First-principles data

Task: estimate the HSE result for Si-site Re in α-quartz silica (P3_221) (each chemical potential set to the energy per atom of the pure element) (remark: a hybrid suits this metal reservoir poorly; not checked against measurements).
Answer: formation energy at the VBM for charge state -2 20.14 eV and formation energy at the VBM for charge state -3 27.83 eV

Task: estimate the transition-state theory on r2SCAN+rVV10 result for MoCl5 adsorbed on a full inhibitor layer of butyl(dimethylamino)dimethylsilane (bound by SiMe2(nBu)(NMe2) → SiC8H20N* + ½ H2; 2.0 per nm²), less one molecule per cell, on clean Mo(110) surface (1.54 nm² supercell, gas pressure 10 Pa) (remark: not checked against measurements; with estimated vibrations).
Answer: log10 of the fractional coverage of physisorbed or chemisorbed intact molecules in equilibrium with the gas at 400 °C, not counting reactions 0.0

Task: estimate the optB88-vdW//r2SCAN+rVV10 result for the reaction [C3H7O]* + Mo(CO)6 → [C3H7O]Mo(CO)5* + CO at a full inhibitor layer of isopropanol (bound by iPrOH + OH* → C3H7O* + H2O; 3.6 per nm²) on amorphous Al2O3 with 7.2 OH per nm² (1.11 nm² cell) (remark: not checked against measurements; one patch of a glass that a learned potential made; the slab has a lower form).
Answer: ETS relative to the separated reactants 1.03 eV, activation energy from the adsorbed state 1.64 eV, ΔE, separated reactants → adsorbed products 0.88 eV and reaction energy from the separated reactants to the separated products 0.89 eV

Task: estimate the optB88-vdW//rev-vdW-DF2 result for the reaction SiCl3CH2CHCH2* → SiCl2CH2CHCH2* + Cl* on Co/Si-terminated CoSi(100) (remark: the same calculation in rev-vdW-DF2 missed its lab check; DFT didn't follow the whole path).
Answer: ETS relative to the gas-phase reactant -1.32 eV

Task: estimate the r2SCAN+rVV10 result for the etch step (*N)SiF3 + HF(g) + H2O(g) → *NH + H2O(g) + SiF4(g) (HF breaking the last Si-N back bond, with H2O as the proton's relay; once the site has reacted with 2 HF; the site also has a dative bond to *NH2) on a-Si3N4 (NH2 areal density = 4.3 nm⁻², NH areal density = 4.3 nm⁻²) (Si site with initial bond lengths Si–F 1.61, 1.61 and 1.63 Å, Si–N 1.72 and 2.15 Å, cleavage of the 1.72 Å bond, 1.16 nm² surface cell) (remark: its edge-sharing tetrahedra may be unusually reactive; one patch of a glass that a learned potential made; one site of one small amorphous model; the surface is metastable, as it has a lower form).
Answer: ZPVE term in ΔEr (sep. reactants → sep. products) 0.06 eV

Q: What does LAK on r2SCAN geometries give for 3C-SiC (F-43m) containing 3.0×10²¹ cm⁻³ of substitutional Sb_C (6.25% of the C sublattice) (neutral dopants on a regular lattice, r2SCAN cell of the dopant-free crystal, SOC off) (remark: not checked against measurements)?
A: The EV(doped) − EV(undoped) with the host cores aligned is 0.672 eV, the spectral weight retained by the valence band edge is 54 %, the projection of the VBM state onto Sb is 30 %, the CBM shift upon doping, with host-core alignment is -0.336 eV, the CBM spectral weight is 96 % and the Sb contribution to the conduction band minimum is 8.2 %.

Task: estimate the r2SCAN+rVV10 result for a free-standing (112) film of 8 cation layers cut from tetragonal (P42/nmc) HfO2 (indexed on a 3.6 × 3.6 × 5.2 Å cell, at +3% biaxial strain, bare) (remark: this method missed its lab check; the film left that phase as it relaxed, and what it became depends on the search).
Answer: surface relaxation of the metal-layer spacing d_1,2 compared with the bulk crystal (first layer outermost, mean of both surfaces) 34.7 %, surface relaxation of the metal-layer spacing d_2,3 compared with the bulk crystal (first layer outermost, mean of both surfaces) -22.2 %, surface relaxation of the metal-layer spacing d_3,4 compared with the bulk crystal (first layer outermost, mean of both surfaces) 35.3 % and surface relaxation of the metal-layer spacing d_4,5 compared with the bulk crystal (first layer outermost, mean of both surfaces) -21.1 %

Q: What does ωB97M-V//ωB97X-D3(BJ) give for the gas-phase dissociation RuCl(CO)4⁺ → RuCl(CO)3⁺ + CO (remark: not checked against measurements)?
A: The dissociation energy (T = 0 K) is 1.43 eV.